When YSiHBrF3 [P2/m, no. 10] is calculated with DD-r2SCANH with spin-orbit coupling, the theoretical energy gap is 4.7 eV. We ran hybrid DFT (HSE06) on YNbO4 [P2/c] and found that its theoretical energy gap is 5.0 eV. Experimentally, YNbO4 (C2/c) has an optical gap of 4.3 eV (luminescence excitation spectrum). When Hf3Ru3SiAs2 [P-62m, no. 189] is calculated with DFT (r2SCAN), the ΔHf is -1.0 eV per atom. When Li2Ba3Fe4As6 [Fmmm, no. 69] is calculated with DFT (r2SCAN), the ΔHf is -0.8 eV per atom. We ran DFT (r2SCAN) on the (011) facet of CuGe2P3 [Imm2, no. 44] and found that its γ_surf is 0.8 J/m2. When HBO2 [P2_1, no. 4] is calculated with r2SCAN, of the electrons alone, at long wavelengths, the refractive index anisotropy (Δn) is 0.092 and the index of refraction is 1.649. In the lab, HBO2 (I, cubic, P-43n) shows a refractive index of 1.619. We ran hybrid DFT (HSE06) on Ba2CuWO6 [Cmc21] (temperature: 300) (remark: without scattering by spins) and found that its κL along the highest-κL direction (BTE, HSE06, 300 K) is 1.88 W/m·K, its orientation-averaged phonon thermal conductivity at 300 K excluding phonon-isotope scattering (BTE with the HSE06 hybrid functional) is 1.76 W/m·K, its HSE06 lattice thermal conductivity in the a direction at 300 K from the phonon BTE is 1.88 W/m·K, its HSE06-BTE κl ∥ b at 300 K is 1.60 W/m·K and its HSE06 lattice thermal conductivity κ_lat in the c direction at 300 K from the phonon Boltzmann equation is 1.78 W/m·K. We ran DFT (r2SCAN) on Mg6Cd2SeS7 [I4/mmm] and found that its calculated density is 3.72 g cm⁻³, its energy relative to competing phases is 67 meV/atom and its E_coh per atom is 3.61 eV per atom. When Ti5Ta3N9 [P1, no. 1] is calculated with DFT (r2SCAN), the hyperbolic bandwidth is 0.00 eV, the chroma C* is 32, the CIE L* is 83, the red–green coordinate a* is -2, the CIELAB yellow-blue coordinate b* is 32 and the minimum principal-axis plasma energy ħω_p,min is 4.01 eV. When LiVRuSi [P4/nmm] is calculated with DFT (r2SCAN), the calculated density is 6.11 g cm⁻³, the energy relative to competing phases is 266 meV/atom and the E_coh per atom is 4.59 eV per atom. When HgZn2Te3 [Cc, no. 9] is calculated with hybrid DFT (HSE06), the double refraction at 248 nm calculated from HSE06 hybrid-functional bands is 0.243 and the real part of the complex refractive index at 248 nm from HSE06 bands is 3.12. We ran hybrid DFT (HSE06) on BeBCN3 [P6_3/m, no. 176] and found that its magnetic moment per atom is 0.0 μ_B/atom. When anatase-type SnO2 is calculated with DFT (r2SCAN), the theoretical minimum direct energy gap is 2.75 eV. Experiment gives SnO2 (rutile, P42/mnm) a band gap of 3.7 eV (0 K). When BaAg6Mg2Ge4O12 [C2/m] is calculated with DFT (r2SCAN), the magnetic moment per atom is 0.0 μ_B/atom. When zinc-blende HgO is calculated with HSE06 with spin-orbit coupling, the bandgap calculated using HSE06 with SOC is 0.16 eV, the signed inversion gap at the HSE06 level (positive if normal, negative if inverted) is -1.14 eV and the HSE06 topological band gap is 0.16 eV. When antiperovskite Ca3SnO [Pm-3m, no. 221] is calculated with DFT (r2SCAN), the ΔHf is -1.8 eV per atom. When the (010) surface of Cu2MgSiSe4 [Pmn21] is calculated with DFT (r2SCAN), the ionization potential (IP) is 5.1 eV. When cubic double perovskite Sr2AlTaO6 (temperature: 300, mass of: Sr, mass: 152.0) is calculated with Boltzmann equation in the hybrid HSE06, with Sr's mass set to 152, the HSE06 Boltzmann-transport mean phonon thermal conductivity at 300 K with mass substitution on one element is 8.61 W/m·K, the κL along the highest-κL direction with one element's mass modified (BTE, HSE06, 300 K) is 8.61 W/m·K, the lattice thermal conductivity along the least conductive direction at 300 K (BTE, HSE06, atomic mass of one element changed) is 8.61 W/m·K, the lattice thermal conductivity anisotropy ratio κ_max/κ_min at 300 K (BTE, HSE06, one element's mass changed) is 1.00, the directionally averaged lattice thermal conductivity of the isotopically pure crystal at 300 K from the Boltzmann transport equation using HSE06, with an altered atomic mass for one element is 8.65 W/m·K and the HSE06-BTE average phonon linewidth normalized by frequency at 300 K with mass substitution on one element is 2.03 %. We ran DD-r2SCANH with spin-orbit coupling on 2H-MoTe2 [P6_3/mmc, no. 194] and found that its excess of the smallest direct bandgap over the fundamental bandgap at the DD-r2SCANH level is 0.11 eV. When LaNiBi [F-43m] is calculated with hybrid DFT (HSE06), the theoretical energy gap is 0.6 eV. We ran r2SCAN+rVV10 on InGaTe5 [I-4] (temperature: 300) and found that its maximum directional lattice thermal conductivity at 300 K from the Boltzmann transport equation with r2SCAN is 2.96 W/m·K, its isotopically pure average lattice thermal conductivity at 300 K (r2SCAN, BTE) is 2.41 W/m·K, its four-phonon (4ph) share of scattering among the phonons responsible for heat transport at 300 K from the Peierls–Boltzmann equation in r2SCAN is 8.8 %, its mean free path above which phonons carry half of the heat at 300 K (Boltzmann transport, r²SCAN) is 63.0 nm, its r2SCAN phonon thermal conductivity in the a direction at 300 K from Boltzmann transport theory is 2.10 W/m·K and its lattice thermal cond. κ_latt ∥ b (T = 300 K, r2SCAN, Boltzmann eq.) is 2.10 W/m·K. When YRu2 [Fd-3m] (start: r²SCAN) is calculated with G0W0@r2SCAN, the inelastic lifetime τ of 2 eV electrons in the G0W0 approximation is 6.7 fs, the G₀W₀ IMFP for 2 eV electrons is 1.9 nm, the τh at 2 eV (G₀W₀) is 3.3 fs, the hot-hole inelastic mean free path λh at 2 eV from one-shot GW is 1.1 nm and the G₀W₀ IMFP for 5 eV electrons is 0.9 nm. We ran DFT (r2SCAN) on the (101) facet of Pt2Si [I4/mmm, no. 139] and found that its electron work function is 5.0 eV. When Pt2Si (I4/mmm) is measured, the work function is 5.6 eV. When the (111) surface of Rb2Cu3Se3 [Cmcm] is calculated with r2SCAN+rVV10, the electron work function is 3.1 eV.